Within DFT (PBEsol), Pd2GeSi [Pmn21] is found to have a density of 8.574 g/cm³, a mean distance to the nearest neighbour of 2.466 Å, a lattice constant a of 3.435 Å, a lattice constant b of 5.729 Å, a lattice constant c of 6.171 Å and a mean distance from the Pd site to its 10 nearest neighbours of 2.693 Å.

When Li2S (Fm-3m) is measured, the density is 1.66 g/cm³ (given as specific gravity) and a = 5.708 Å (antifluorite). Within DFT (PBEsol), antifluorite Li2S [Fm-3m] is found to have a density of 1.688 g/cm³, a mean distance to the nearest neighbour of 2.449 Å, a lattice constant a of 5.655 Å and a mean distance from the S site to its 8 nearest neighbours of 2.449 Å.

Within DFT (PBE), NiMn2Se4 [Fd-3m] (remark: doubtful) is found to have a density of 5.881 g/cm³, a mean distance to the nearest neighbour of 2.380 Å, a lattice constant a of 10.30 Å and a mean distance from the Se site to its 4 nearest neighbours of 2.474 Å.

Sn2VTe3S2Se [P3m1] was studied in PBE+D3(BJ), where its density equals 6.048 g/cm³, its mean distance to the nearest neighbour equals 2.677 Å, its lattice constant a equals 3.754 Å, its lattice constant c equals 18.32 Å and its mean distance from the V site to its 6 nearest neighbours equals 2.591 Å.

InAl5P6 [P3m1] was studied in DFT (PBEsol), where its density equals 2.839 g/cm³, its mean distance to the nearest neighbour equals 2.377 Å, its lattice constant a equals 3.915 Å, its lattice constant c equals 19.19 Å and its mean distance from the P site to its 4 nearest neighbours equals 2.399 Å.

Within PBE+D3(BJ), NbWS2Se2 [P3m1] is found to have a density of 7.171 g/cm³, a mean distance to the nearest neighbour of 2.478 Å, a lattice constant a of 3.287 Å, a lattice constant c of 12.35 Å and a mean distance from the Nb site to its 6 nearest neighbours of 2.514 Å.

Within DFT (PBEsol), PdNiSi4 [R-3m] is found to have a density of 5.304 g/cm³, a mean distance to the nearest neighbour of 2.369 Å, a lattice constant a of 3.928 Å, a lattice constant c of 39.00 Å and a mean distance from the Pd site to its 8 nearest neighbours of 2.467 Å.

In the lab, HfO2 (phase not stated) shows a density of 10.2 g/cm³. Within DFT (PBE), rutile HfO2 [P42/mnm] is found to have a density of 9.075 g/cm³, a mean distance to the nearest neighbour of 2.104 Å, a lattice constant a of 4.876 Å, a lattice constant c of 3.240 Å and a shortest distance from Hf to another atom of 2.104 Å.